Simulation summary

Calculations on the reaction Ni(Me-amd)2* → Ni(Me-amd)* + Me-amd* on Al-terminated NiAl(100) (Me-amd: N,N'-dimethylacetamidinate) with optB88-vdW//rev-vdW-DF2 (remark: the same calculation in rev-vdW-DF2 missed its lab check) yield a transition-state energy relative to the adsorbed reactant of 0.20 eV and a transition-state energy relative to the gas-phase reactant of -6.25 eV. Calculations on RuO4 on the bare (0001) facet of hexagonal La2O3 (coverage 0.83 × 10¹⁴ cm⁻², molecular state) with r²SCAN+rVV10 (remark: not checked against measurements) yield an adsorption energy (negative if bound) of -1.29 eV. Calculations on an O atom (bonded to 2 In and 1 Ga; 3.46 Å from the defect) at interstitial H (charge -1; as a hydroxyl; nearest metals Ga at 2.4 Å, Ga at 2.5 Å, Zn at 2.5 Å, In at 2.7 Å and In at 2.7 Å) in amorphous In-Ga-Zn oxide (In:Ga:Zn = 3:2:1) with HSE06 on r²SCAN geometries (remark: such values missed their lab check; a learned potential made the glass; it may ionize in a larger cell; metals trap two of the electrons, and in HSE06 such forms are almost never as stable as charge +1) yield a ¹⁷O QCC (C_Q) of 4.62 MHz. With r²SCAN+rVV10 + transition-state theory with a kT/h prefactor, we obtain for a threefold-coordinated Ga atom with one dangling bond and three As neighbours, near the interface between HfO2 and GaAs(110) (1.0 Å into the GaAs from interface 2, the lower (110) face of GaAs against HfO2, total charge 0, reaction: Ga• + NH3 → Ga-NH2 + H) (remark: one path at one site in one model; the released atom ends up bonded, not free; not checked against measurements) a common logarithm of the zero-point-corrected back-reaction rate in s⁻¹ at 125 °C of 1.9 and a common logarithm of the zero-point-corrected back-reaction rate in s⁻¹ at 400 °C of 6.6. Calculations on interstitial B in ZrSi2 in Cmcm (most stable site, B takes a site of Si and pushes that atom out, B next to 3 Si, host Si displaced off the lattice sites, B taken from α-rhombohedral B) with r²SCAN+rVV10 on rescaled r²SCAN geometries (remark: not checked against measurements) yield a solution energy without ZPE correction of 2.43 eV. Calculations on an added Y atom in cubic Al2Y in No. 227 (having replaced one Al by kick-out, that Al pushed off its site) with r²SCAN + defect scattering theory (remark: not checked against measurements; less reliable, as a host atom has left its site) yield a residual resistivity increase per at.% of defects, dilute limit of 71.9 μΩ cm per at.%. With r²SCAN+rVV10, we obtain for Ca-doped polar orthorhombic (Pca2_1) HfO2 with Ca on 3.12% of cation sites, compensating vacancies on 1.56% and uncompensated vacancies on 1.56% of the O sites (no applied stress, random alloy modelled by one Hf31CaO62 SQS, single-domain, axis convention: 1 the longest axis, 3 parallel to P on the fluorite-referenced branch) (remark: not checked against measurements) an e33 piezoelectric coefficient of -1.38 C/m2, an e31 piezoelectric coefficient of -1.25 C/m2, an e32 piezoelectric coefficient of -1.36 C/m2, an e15 piezoelectric coefficient of -0.17 C/m2 and an e24 piezoelectric coefficient of 0.62 C/m2. With DFT-r2SCAN, we obtain for a germanium vacancy close to the interface between SiO2 and Si0.5Ge0.5(001) strained to the Si lattice constant (distance into Si0.5Ge0.5 from interface 2: 4.9 Å, first coordination shell of 2 Ge and 2 Si) (remark: one site in one model; a nearby site is lower; a lower state of another sort isn't counted; the defect moves or rebonds away from this site; not converged with the cell's size; the same calculation in HSE06 missed its lab check) a (-1/-2) charge transition level above the VBM of Si0.5Ge0.5 of 0.38 eV. Calculations on the Ti(Mg)-V(Mg) associate in cubic MgO in No. 225 (lowest-energy structure taken separately for each charge) with DFT-HSE06 (remark: not checked against measurements) yield a P_min (q = 0), lowest principal value of the elastic dipole tensor P_ij (P > 0 for expansion) of -0.5 eV, an intermediate principal elastic dipole component, charge 0 (sign convention: positive = expansive) of 1.1 eV and a maximum eigenvalue of the elastic dipole tensor P_ij for q = 0 (positive = expansive) of 2.3 eV. Calculations on a single tin adatom at an A-type step, with its square microfacet, on Pt(111) with RPBE (remark: the same calculation in r2SCAN+rVV10 missed its lab check on metal adatoms) yield an adsorption energy at the base of the step, with respect to an isolated atom (negative means binding) of -4.997 eV. Calculations on the Ge(Y)-O(i) associate in cubic Y2O3 in No. 206 (charge 0, spin 1/2, on the Y site with 6 O at a mean 2.28 Å, about C1 symmetry, nucleus: O with 3 Y at 2.17 to 2.44 Å and 1 O at 2.19 Å, part of the defect and with the most spin) with DFT-HSE06 (remark: this charge is never the stable one) yield a p-orbital spin population in the atom's PAW sphere of 0.646 electrons. With ωB97M-V/C-PCM//B3LYP-D4, we obtain for the reaction in water with H2O2 and Ti(NH2)3(NHTi(NH2)3) as reactants and Ti(NH2)4 and Ti(NH2)3(OOH) as products (pure water as a continuum only, non-dissociated solutes at 1 mol/L) (remark: checked against only a few measurements) a change in Gibbs energy on reaction at 25 °C of -55.4 kJ mol⁻¹. With RPBE, we obtain for diffusion of the interstitial N along the coincidence interface of RuAl(110) with O-terminated α-quartz SiO2(0001) (periodic interface cell with 10:6 surface cells, 0° between the lattices, SiO2 strain 1.1% × -1%) (remark: the same calculation in r2SCAN missed its lab check; an idealized interface; not relaxed in its magnetic state; the interface was relaxed in a higher electronic state) a point-defect segregation energy from bulk RuAl (negative if exothermic) of -1.49 eV. Calculations on an N atom (in H3N2; bonded to H and N, and to Ge of the surface) of the adsorbed product of the step N2H4 → NHNH2* + H* (N2H4 dissociates at a bond to H) on pristine p(2×2)-reconstructed Ge(100) with buckled dimers (0.78 nm⁻² coverage) with HSE06 ΔSCF on r²SCAN+rVV10 geometries (remark: not checked against measurements; the product may have lower forms) yield a N 1s binding energy minus that of N bonded to 2 H and N in gaseous N2H4 of -1.89 eV. With DD-RSH-CAM, we obtain for Ar(i) in monoclinic ZrO2 (remark: the carriers may be the host's own; a lower state may be missing; a further charge may be stable; this method missed its lab check) a highest stable charge q of 2 e. With LAK with a full core hole on r²SCAN geometries, we obtain for an O atom (neighbours In at 2.04 Å (which has 6 O), In at 2.07 Å (5 O), In at 2.18 Å (6 O)) in a-In–Ga–Zn–O with cation ratio In:Ga:Zn = 4:1:1 (pristine, quenched model 6, 1 eV broadening, energies calibrated against the measured ZnO peak) (remark: not checked against measurements; a learned potential made the glass) an O K-edge σ_abs at peak 1 of 2 of 1.13 Mb and an O K-edge XAS intensity at the top of peak 2 of 2 (as a cross section) of 0.76 Mb. Calculations on the reaction C2H5* → C2H5(g) (desorption of a radical) at a surface Ga atom on otherwise clean GaAs(110) (a neighbouring As bears nothing, 1.35 nm² cell) with rev-vdW-DF2//r²SCAN+rVV10 (remark: not checked against measurements) yield a ΔE_des of 1.23 eV. With HSE06 ΔSCF on r²SCAN+rVV10 geometries, we obtain for a C atom (in C3H9Si; bonded to 3 H and Si; one of 3 alike) of reacted SiMe3Cl (split into C3H9Si (on F) and Cl (on Al)) on AlN (0001) face with adsorbed fluorine (F/top-layer Al atomic ratio = 0.75) (1.00 nm⁻² coverage) (remark: not checked against measurements; the slab has an unscreened polarization field; other products may be lower) a C 1s core-electron binding energy shift (ΔCEBE) from the C site with 3 H and one Si as bonded neighbours in an isolated SiMe3Cl molecule of -0.81 eV. Calculations on Te on Si's site next to interstitial O in diamond cubic Si in Fd-3m (charge +1, spin 1/2, about Cs symmetry, nucleus: Si with 3 Si at 2.33 to 2.34 Å and 1 Te at 2.58 Å, 4.44 Å from the atom with the most spin) with DFT-HSE06 (remark: probably depends on the cell's size; the isotropic part lacks core polarization) yield a smallest-magnitude principal value of the ²⁹Si hyperfine tensor of -0.53 MHz, a middle principal silicon-29 HFC value by magnitude of -0.80 MHz and a largest-magnitude principal value of the ²⁹Si hyperfine tensor of -22.0 MHz. Calculations on an O atom (bonded to 3 Ga and 1 Zn; to 2 Ga and 1 Zn without the defect; 3.05 Å from the defect) at an O vacancy (charge 0; the missing O was bonded to 2 Ga and 1 Zn; nearest metals Ga at 1.4 Å, Zn at 1.7 Å, Ga at 1.8 Å, Zn at 3.3 Å and Ga at 3.5 Å) in gallium zinc oxide (amorphous, 2 Ga per 1 Zn) with LAK on r²SCAN geometries (remark: such values missed their lab check; a learned potential made the glass) yield a ¹⁷O QCC (C_Q) of 2.31 MHz. With DFT-r2SCAN, we obtain for Cl diffusion in fcc Rh (bulk) (remark: this method missed its lab check) an activation energy for diffusion (including any defect formation energy) of 2.73 eV. Calculations on the C-F pair (interstitial C and F off-centre on a vacant Ir site) in Ir in Fm-3m (108-site supercell, 3.89 Å apart, sharing no host neighbours, C beside 6 Ir, F beside 3 Ir) with RPBE on rescaled r²SCAN geometries (remark: not checked against measurements; may include binding to the vacancy beside F; the interaction reaches far, so further shells and periodic images may matter) yield a binding energy E_b (positive values indicate an attractive interaction) of 0.413 eV. With HSE06 ΔSCF on HSE06+D3(BJ) geometries, we obtain for a Hf atom (bonded to 6 O at 2.05 to 2.23 Å; 2.4 Å from the defect's centre; 5.6 Å into the amorphous HfO2 from the interface) at an O vacancy (charge +2; 6.2 Å into the amorphous HfO2 from the interface) in a stack of HfO2 (amorphous) on WS2 (monolayer) (remark: atoms' shifts narrowly missed their lab check; one small model of the interface; includes a wider rearrangement of the stack; the frozen core made Hf's shifts 21% too large in test molecules) an E_B(Hf 4f, with defect) − E_B(Hf 4f, same atom without defect) of 0.82 eV. With HSE06 (partly with r²SCAN force constants) + T-matrix, we obtain for La on Al's site in α-Al2O3 in R-3c (neutral, La relaxed off the site) (remark: not checked against measurements) a lowest phonon resonance frequency (sharp or broad resonance) in the scattering phase shifts of 3.6 THz. With ωB97M-V/SMD//B3LYP-D4, we obtain for the aqueous cleavage of the Si-Si bond of SiF-Si at a corner of a ten-atom cage cut from silicon and capped with H, as on a (111) face (a cluster model of silicon) by F⁻ with NH4⁺ (1 M pre-complexed etchant, +3 explicit H2O, associative route) (remark: this method missed its lab check; the change with temperature is unreliable; B3LYP-D4 and ωB97M-V disagree, so the saddle may be misplaced) a Gibbs energy of activation at 80 °C taken as the largest increase from the reactants or any preceding minimum of 84.2 kJ mol⁻¹ and a common logarithm of the transition-state theory (TST) rate per bond per second with 1 molar pre-associated etchant at 80 °C of 0.4. Calculations on an In atom (bonded to 5 O at 2.06 to 2.43 Å) in a-In–Ga–Zn–O with cation ratio In:Ga:Zn = 5:1:6 (pristine structure from quench run 7) with LAK on r²SCAN geometries (remark: such values missed their lab check, which had only other elements; a learned potential made the glass) yield a quadrupole coupling constant C_Q of ¹¹⁵In of 77 MHz. With r²SCAN on HSE06 geometries, we obtain for Au(Si) in β-SiC (3C polytype, charge -2, spin 1/2, about Cs symmetry, nucleus: Si with 4 C at 1.81 to 1.90 Å, 4.99 Å from the atom with the most spin) (remark: the isotropic part lacks core polarization) an isotropic ²⁹Si hyperfine parameter A_iso of -10.8 MHz and a ²⁹Si anisotropic HFCC A_aniso (A∥ = A_iso + 2A_aniso) of -0.87 MHz. Calculations on an In atom (bonded to 6 O; to 5 O without the defect; 3.99 Å from the defect) at an O vacancy holding two H (charge 0; as two H on metals; the missing O was bonded to 4 In; nearest metals In at 2.1 Å, In at 2.2 Å, In at 2.5 Å, In at 2.5 Å and Ga at 3.6 Å) in a-In–Ga–Zn–O with cation ratio In:Ga:Zn = 3:1:2 with LAK on r²SCAN geometries (remark: such values missed their lab check, which had only other elements; a learned potential made the glass) yield a quadrupole coupling constant C_Q of ¹¹⁵In of -372 MHz. With PBEsol ΔSCF on r²SCAN geometries, we obtain for a Mo atom (bonded to 1 O at 2.10 Å, 1 C at 2.28 Å and 8 Mo at 2.61 to 3.26 Å; bonded to the added C; in the electrode's outer plane) at C on O's site (0.9 Å outside the electrode's outer plane) in a stack of amorphous Al2O3 capacitor with Mo(110) electrodes and 6.2 excess O atoms per nm² (remark: atoms' shifts narrowly missed their lab check; one small model of the interface; the stack has a lower, rebuilt form; includes a wider rearrangement of the stack; atoms move off their sites) a Fermi-level-referenced Mo 3d5/2 binding energy (calibrated with one measured line) of 228.16 eV, a Mo 3d core-level shift relative to the mean binding energy inside the defect-free electrode of 0.03 eV, an initial-state contribution to the Mo 3d core-level shift relative to the mean line position inside the electrode without the defect of 0.16 eV and a Mo 3d final-state shift vs. the mean peak position in the electrode interior in the absence of the defect of -0.13 eV. Calculations on the aqueous cleavage of the Si-H bond of Si(CH3)3-H (a cluster model of hydrogen-rich SiC or SiCO) by F⁻ (plus 3 explicit H2O, etchant conc. 1 M, proceeding associatively) with ωB97M-V/SMD//B3LYP-D4 (remark: this method missed its lab check) yield a ΔE_elec of the product complex vs. separated reactants of -19.0 kJ mol⁻¹. Calculations on Au(Ge) in triclinic ordered GeSe0.75S0.25 in No. 2 (ordered alloy, 2i site coordinated by 1 S and 2 Se, mean distance 2.53 Å) with DD-RSH-CAM (remark: this charge state isn't settled) yield a d_min(Au–S), q = +1 of 2.38 Å and an Au displacement from the ideal lattice site, charge state +1 of 0.83 Å. With r²SCAN+rVV10, we obtain for (001)-oriented tetragonal P4mm PbTiO3 sandwiched between a SrO-terminated SrRuO3(001) bottom electrode and a SrO-terminated SrMoO3(001) top electrode, electrodes shorted (17 cation planes thick, ending in TiO2, cubic perovskite SrRuO3 and cubic perovskite SrMoO3 strained to fit the film, abrupt single-domain model, polarized away from the top interface, planes counted from the interface that the polarization points away from) (remark: not checked against measurements) a Bader charge averaged over the cations in cation plane 13 of 2.30 e, a Bader charge averaged over the cations in cation plane 14 of 1.43 e, a Bader charge averaged over the cations in cation plane 15 of 2.29 e, a Bader charge averaged over the cations in cation plane 16 of 1.43 e and a Bader charge averaged over the cations in cation plane 17 of 2.27 e.